Calculated properties

r²SCAN+rVV10 predicts that CoCp2 adsorbed on a free sheet of graphene (undissociated, 0.77 molecules/nm²) (remark: not checked against measurements) has an adsorption energy, negative when adsorption is favourable of -0.57 eV.
rev-vdW-DF2//r²SCAN+rVV10 predicts that trisilylamine adsorbed on amorphous HfO2 with 6.7 OH per nm² (coverage 0.84 per nm², intact) (remark: not checked against measurements; one small patch, and a learned potential made the glass) has an adsorption energy, negative when adsorption is favourable of -0.69 eV.
r²SCAN+rVV10//rev-vdW-DF2 gives Al(CH₃)₃ adsorbed on the mixed aluminum/scandium-terminated (111) face of Al₃Sc already covered with 8.6 chlorine atoms per square nanometer (in-plane cell area 1.16 nm²) (remark: the same calculation in rev-vdW-DF2 missed its lab check on clean surfaces) a surface binding energy of the adsorbate, Eb (negative if bound) of -0.60 eV.
rev-vdW-DF2 gives the H₂/Rh(211) adsorption system (remark: this method missed its lab check) a surface binding energy of the adsorbate, Eb (negative if bound) of -0.59 eV.
RPA+rSE@PBEsol//r²SCAN+rVV10 predicts that NH₃ adsorbed on the clean β-Si₃N₄(101̄0) surface (undissociated, 0.76 molecules/nm²) (remark: not checked against measurements) has an adsorption energy, negative when adsorption is favourable of -2.07 eV.
vdW-DF2 predicts that W(CO)₆ adsorbed on the Ru(0001)(2×2)-O surface with O in hcp hollows at 1/4 ML (undissociated, 0.99 molecules/nm²) (remark: not checked against measurements; at best metastable, as a reacted form is lower in r2SCAN+rVV10) has an adsorption energy, negative when adsorption is favourable of -0.03 eV.
rev-vdW-DF2//r²SCAN+rVV10 gives HNMe2 adsorbed on Si(100)-(2×1), with one OH and one H on each dimer, and every OH on the same side of the row (undissociated, 0.85 molecules/nm²) (remark: not checked against measurements) an adsorption energy, negative when adsorption is favourable of -0.84 eV.
HSE06-D3//r²SCAN+rVV10 gives TaF₅ on partially silylated alpha-cristobalite SiO₂(101) with 2.4 OSiMe3 and 2.4 OH per nm² (undissociated, 0.61 molecules/nm²) (remark: not checked against measurements; distant slab atoms move, so it may depend on the cell's size; one of several forms of this termination; counts from the monomer, though the vapour can be largely dimers) an adsorption energy, negative when adsorption is favourable of -1.16 eV.
vdW-DF2 gives benzene adsorbed on Co(0001), with a full layer of H in fcc hollows (undissociated, 1.19 molecules/nm²) (remark: not checked against measurements) an adsorption energy, negative when adsorption is favourable of -0.43 eV.
r²SCAN+rVV10//rev-vdW-DF2 gives adsorbed C₂H₆ on Al-terminated RuAl(100) (remark: the same calculation in rev-vdW-DF2 missed its lab check) a surface binding energy of the adsorbate, Eb (negative if bound) of -0.21 eV and a formation energy relative to CH₄(g) and H₂(g) of 0.59 eV.
ωB97M-V//r²SCAN+rVV10 gives AlMe2Cl adsorbed on chlorinated rutile TiO2(110), with 2.6 terminal Cl and 2.6 bridging Cl per nm² (undissociated, 0.87 molecules/nm²) (remark: not checked against measurements; depends on the slab's thickness; counts from the monomer, though the vapour can be largely dimers; at best metastable, as a reacted form is lower in r2SCAN+rVV10) an adsorption energy, negative when adsorption is favourable of -1.72 eV.
rev-vdW-DF2 gives MoF₆ adsorbate on the clean (111) surface of platinum (undissociated, 0.94 molecules/nm²) (remark: the same calculation in r2SCAN+rVV10 missed its lab check) an adsorption energy, negative when adsorption is favourable of -0.42 eV.
rev-vdW-DF2 predicts that Cr(CO)₆ on clean NiAl(110) (undissociated, 1.08 molecules/nm²) (remark: the same calculation in r2SCAN+rVV10 missed its lab check; at best metastable, as a reacted form is lower in r2SCAN+rVV10) has an adsorption energy, negative when adsorption is favourable of -0.28 eV.
r²SCAN+rVV10 predicts that clean alpha-phase Al₂O₃(0001) substrate after SiHCl₃ adsorption (undissociated, 0.73 molecules/nm²) (remark: not checked against measurements; at best metastable, as a reacted form is lower in r2SCAN+rVV10; a bond of the surface opens) has an adsorption energy, negative when adsorption is favourable of -1.39 eV.
ωB97M-V//r²SCAN+rVV10 predicts that atomic O adsorbed on bare rutile GeO2(110) (coverage 0.93 per nm²) (remark: not checked against measurements; depends on the slab's thickness) has an adsorption energy, negative when adsorption is favourable of -1.56 eV and a binding energy relative to ½ O₂ (negative = more stable than ½ O₂) of 1.11 eV.
rev-vdW-DF2 predicts that RhH(PF3)4 adsorbed on Si-terminated MnP-type RhSi(011) (axes b < a < c) precovered with 5.1 I per nm² (1.58 nm² cell) (remark: this method missed its lab check on clean surfaces; the search may have missed a lower arrangement of the layer) has a surface binding energy of the adsorbate, Eb (negative if bound) of -0.43 eV and a change in adsorption energy relative to the clean surface (positive = weaker binding) of 0.20 eV.
RPBE-D3//r²SCAN+rVV10 gives GaEt3 adsorbed on bare monoclinic ZrO2(-111) (undissociated, 0.75 molecules/nm²) (remark: not checked against measurements) an adsorption energy, negative when adsorption is favourable of -1.44 eV.
rev-vdW-DF2//r²SCAN+rVV10 predicts that atomic H adsorbed on Ge(100)-(2×1), with one OH and one H on each dimer, and every OH on the same side of the row (adsorbate loading of 0.78 per nm²) (remark: not checked against measurements; at best metastable, as a reacted form is lower in r2SCAN+rVV10; a bond of the surface opens) has an adsorption energy, negative when adsorption is favourable of -1.61 eV and a binding energy relative to ½ H₂ (negative = more stable than ½ H₂) of 0.82 eV.
r²SCAN+rVV10//rev-vdW-DF2 gives Al(CH3)I2 adsorbed on Mo(111) (remark: the same calculation in rev-vdW-DF2 missed its lab check) a surface binding energy of the adsorbate, Eb (negative if bound) of -4.52 eV and an E_form using solid Al and CH₄, HI and H₂ gases as references of -5.85 eV.
r²SCAN+rVV10//rev-vdW-DF2 predicts that Al(CH₃)F₂ on the Al/Ir-terminated (110) surface of IrAl (remark: the same calculation in rev-vdW-DF2 missed its lab check) has a surface binding energy of the adsorbate, Eb (negative if bound) of -2.31 eV and an E_form using solid Al and CH₄, HF and H₂ gases as references of -4.34 eV.
HSE06-D3//r²SCAN+rVV10 predicts that HF adsorbed on GaN(10-10), with one F on each top Ga and one H on each top N (coverage 1.01 per nm², intact) (remark: not checked against measurements) has an adsorption energy, negative when adsorption is favourable of -0.53 eV.
r²SCAN+rVV10 predicts that XeF2 adsorbed on bare rutile SnO2(110) (coverage 0.78 per nm², intact) (remark: not checked against measurements; depends on the slab's thickness; at best metastable, as a reacted form is lower in r2SCAN+rVV10) has an adsorption energy, negative when adsorption is favourable of -1.27 eV.
vdW-DF2 predicts that SiH2Me2 adsorbed on bare Cu(111) (coverage 1.14 per nm², intact) (remark: the same calculation in r2SCAN+rVV10 missed its lab check) has an adsorption energy, negative when adsorption is favourable of -0.33 eV.
rev-vdW-DF2 predicts that Al(C2H5)F2 adsorbed on Al/Co-terminated CoAl(110) (remark: this method missed its lab check) has a surface binding energy of the adsorbate, Eb (negative if bound) of -1.76 eV and an E_form using solid Al and CH₄, HF and H₂ gases as references of -3.01 eV.